First-principles data

With DFT-PBE, we obtain for BiIn3O6 (R3) (+2% uniaxial strain along [11-20]) a c lattice constant of 14.90 Å, a density ρ of 7.590 g/cc, a mean nearest-neighbour distance of 2.190 Å, a shortest bond length from In to its first coordination sphere of 2.145 Å, a longest In bond length in the first coordination shell of 2.337 Å and a mean transverse strain ε_trans of -0.716 %. With DFT-PBEsol, we obtain for SnSi5C6 (P3m1, no. 156) ((10-10)-plane biaxial strain: -2.4%) a c lattice constant of 15.23 Å, a density ρ of 4.230 g/cc, a mean nearest-neighbour distance of 1.870 Å, a shortest bond length from Sn to its first coordination sphere of 2.024 Å, a longest Sn bond length in the first coordination shell of 2.139 Å and a strain component in the direction normal to (10-10) of 1.017 %. Calculations on Cd3MgZn2O6 (P31m, no. 157) (-0.5% [11-20] uniaxial strain) with DFT (r2SCAN) yield a c lattice constant of 5.633 Å, a density ρ of 5.849 g/cc, a mean nearest-neighbour distance of 2.017 Å, a shortest bond length from O to its first coordination sphere of 1.938 Å, a longest O bond length in the first coordination shell of 2.198 Å and a mean transverse strain ε_trans of 0.179 %. With DFT-PBEsol, we obtain for Ni2Au2In3Sn3 (P3m1) (+1.6% biaxial strain in the (10-10) plane) a c lattice constant of 13.21 Å, a density ρ of 9.668 g/cc, a mean nearest-neighbour distance of 2.638 Å, a shortest bond length from Au to its first coordination sphere of 2.627 Å, a longest Au bond length in the first coordination shell of 3.085 Å and a strain component in the direction normal to (10-10) of -1.604 %. Calculations on Sr5In4Al (P4/mmm, no. 123) with DFT-PBEsol (remark: doubtful) yield a c lattice constant of 19.84 Å. With rev-vdW-DF2, we obtain for ZnPbO2 (P4mm, no. 99) (+2% [100] uniaxial strain) a c lattice constant of 4.068 Å, a density ρ of 7.730 g/cc, a mean nearest-neighbour distance of 2.113 Å, a shortest bond length from O to its first coordination sphere of 2.007 Å, a longest O bond length in the first coordination shell of 2.064 Å and a mean transverse strain ε_trans of -1.005 %. Calculations on B2NSb (P-6m2, no. 187) with rev-vdW-DF2 (remark: doubtful) yield a c lattice constant of 6.293 Å. With DFT (LDA), we obtain for SnSiGe2 (P-4m2, no. 115) (-2% [100] uniaxial strain) a c lattice constant of 5.836 Å, a density ρ of 5.091 g/cc, a mean nearest-neighbour distance of 2.450 Å, a shortest bond length from Ge to its first coordination sphere of 2.404 Å, a longest Ge bond length in the first coordination shell of 2.581 Å and a mean transverse strain ε_trans of 0.495 %. With DFT-PBEsol, we obtain for WC-type niobium nitride (P-6m2, no. 187) ((10-10)-plane biaxial strain: -2.4%) a c lattice constant of 2.787 Å, a density ρ of 8.627 g/cc, a mean nearest-neighbour distance of 2.180 Å, a shortest bond length from Nb to its first coordination sphere of 2.180 Å, a longest Nb bond length in the first coordination shell of 2.203 Å and a strain component in the direction normal to (10-10) of 1.507 %. Measurements on unstrained NbN (NaCl type, Fm-3m) find a density of 8.4 g/cm³. Measurements on unstrained NbN (WC type, P-6m2) find a = 2.95, c = 2.772 Å (N-deficient, NbN0.80-NbN0.90). Calculations on MnCoPd3Ni3 (P-4m2, no. 115) ((100)-plane biaxial strain: -1.5%) with DFT-PBEsol yield a c lattice constant of 7.321 Å, a density ρ of 10.31 g/cc, a mean nearest-neighbour distance of 2.548 Å, a shortest bond length from Mn to its first coordination sphere of 2.545 Å, a longest Mn bond length in the first coordination shell of 2.591 Å and a strain component in the direction normal to (100) of 1.927 %. With DFT-PBEsol, we obtain for Mg2SSe (R-3m, no. 166) ((11-20)-plane biaxial strain: +1.2%) a c lattice constant of 18.64 Å, a density ρ of 3.467 g/cc, a mean nearest-neighbour distance of 2.648 Å, a shortest bond length from Mg to its first coordination sphere of 2.629 Å, a longest Mg bond length in the first coordination shell of 2.722 Å and a strain component in the direction normal to (11-20) of -0.656 %. With DFT-PBEsol, we obtain for mercury sulfide (P63mc, no. 186) ((10-10)-plane biaxial strain: -1%) a c lattice constant of 13.46 Å, a density ρ of 7.627 g/cc, a mean nearest-neighbour distance of 2.540 Å, a shortest bond length from S to its first coordination sphere of 2.540 Å, a longest S bond length in the first coordination shell of 2.552 Å and a strain component in the direction normal to (10-10) of 1.193 %. Measurements on unstrained HgS (trigonal, red, P3121) find a density of 8.1 g/cm³ (293 K). Calculations on Si2CGe (I-42d, no. 122) ((100)-plane biaxial strain: -0.75%) with DFT-PBEsol yield a c lattice constant of 9.547 Å, a density ρ of 3.956 g/cc, a mean nearest-neighbour distance of 2.040 Å, a shortest bond length from Ge to its first coordination sphere of 2.358 Å, a longest Ge bond length in the first coordination shell of 2.360 Å and a strain component in the direction normal to (100) of 0.562 %. Calculations on K2TaNbO6 (P4/mmm, no. 123) (+1.5% [100] uniaxial strain) with DFT (LDA) yield a c lattice constant of 7.889 Å, a density ρ of 5.960 g/cc, a mean nearest-neighbour distance of 2.141 Å, a shortest bond length from O to its first coordination sphere of 1.972 Å, a longest O bond length in the first coordination shell of 2.006 Å and a mean transverse strain ε_trans of -0.216 %. Calculations on titanium orthosilicate (P-6m2, no. 187) (+0.5% [11-20] uniaxial strain) with DFT-PBE yield a c lattice constant of 9.130 Å, a density ρ of 1.851 g/cc, a mean nearest-neighbour distance of 1.674 Å, a shortest bond length from O to its first coordination sphere of 1.619 Å, a longest O bond length in the first coordination shell of 1.815 Å and a mean transverse strain ε_trans of -0.194 %. Calculations on La2Ru3Pt3B4 (P6/mmm, no. 191) ((10-10)-plane biaxial strain: -3%) with DFT-PBEsol yield a c lattice constant of 5.703 Å, a density ρ of 12.54 g/cc, a mean nearest-neighbour distance of 2.265 Å, a shortest bond length from La to its first coordination sphere of 2.776 Å, a longest La bond length in the first coordination shell of 3.428 Å and a strain component in the direction normal to (10-10) of 3.190 %.